Formula & Symmetry & Case & Functional & Remark & Result \\
\hline
TiSi2-type Al$_2$Ru & - & ruthenium-site calcium, site fraction 1/8 & r2SCAN meta-GGA & - & cell parameter a 4.805 Å; unit-cell parameter b 8.152 Å; c lattice constant 8.896 Å; ⟨d⟩ from the doped site to its 10 NNs 2.812 Å; relative variation of the volume per atom 5.639 % \\
C49 TiSi2 & Cmcm & Ag substituting for Si (12-fold site), 1 in 20 & DFT (PBEsol) & - & density of states within about 0.4 eV of the Fermi energy 0.322 states/eV per atom \\
Hf$_4$S$_4$SeTe$_3$ & P3m1 & hafnium-site lanthanum (next to 3 S and 3 Se), site fraction 1/12 & r2SCAN+SOC & doubtful: it includes the strain energy of another functional's geometry & ΔE$_{sub}$ -0.31 eV \\
AuZn$_4$Zr & P6/mmm & - & r2SCAN meta-GGA & - & cell parameter a 4.294 Å; c lattice constant 6.002 Å \\
C$_2$TiV & P6$_3$/mmc & - & SevenNet-l3i5 (machine-learned potential) & - & bulk modulus 282 GPa \\
Mg2Au3Bi & P4/mmm & (101) surface, 15.8 Å film & r2SCAN+SOC & - & density of states within about 0.2 eV of the Fermi energy 0.363 states/eV per atom \\
C$_2$NiO$_4$ & P2$_1$/c & nickel-site platinum, site fraction 1/4 & DFT (PBEsol) & not the ground state; doubtful: the moment doesn't fit the electron count, so bands are partly filled on this k-mesh & calculated widest gap in the density of states around E$_F$ 0.286 eV; calculated energy of the lowest unoccupied state relative to the highest occupied state 0.000 eV \\
Pd3AuBi2Sb6 & R-3 & (0001) surface, 3.7 Å film & r2SCAN meta-GGA & - & γ$_{surf}$ 0.45 J m-2 \\
Y4RuIr2 & R-3m & neutral Y vacancy (7-fold site), 28-atom cell, from the pure elements & r2SCAN+SOC & doubtful: it includes the strain energy of another functional's geometry & E$_f$ 4.27 eV \\
GeLaNRu$_2$ & Cmcm & - & DFT (PBEsol) & - & density of states within about 0.4 eV of the Fermi energy 0.519 states/eV per atom \\
Ge$_4$NbTa$_2$Ti$_3$ & Amm2 & - & DFT (PBEsol) & - & E$_f$ -0.64 eV per atom \\
Mo$_7$Pt$_3$W$_2$ & Pm & - & r2SCAN meta-GGA & - & density of states within about 0.4 eV of the Fermi energy 0.789 states/eV per atom \\
Nb6Mo5Ge & C2/m & neutral Nb vacancy (next to 1 Ge, 7 Mo and 6 Nb), 24-atom cell & r2SCAN meta-GGA & - & average nearest-neighbor outward relaxation at the defect site -0.022 Å; max. displacement of host atoms 0.118 Å \\
FeIr$_6$Pt & P4/mmm & - & HSE06 hybrid DFT & - & density of states within about 0.4 eV of the Fermi energy 0.714 states/eV per atom; spin polarization near E$_F$ 7.13 %; maximum site-projected spin moment 3.598 Bohr magnetons \\
As$_4$Ca$_5$P$_4$ & C2/m & neutral vacancy on the calcium sublattice (site 2 of 3), 26 atoms/cell & v2-sregTM & - & net magnetic moment of the simulation cell (spin only) 1.999 Bohr magnetons; maximum site-projected spin moment 0.193 Bohr magnetons \\
La$_2$Pt$_2$Y & P4/mbm & neutral yttrium-on-platinum antisite defect, 30-atom supercell, referenced to the pure elements & HSE06 hybrid DFT & doubtful: it includes the strain energy of another functional's geometry & E$_f$ 4.11 eV \\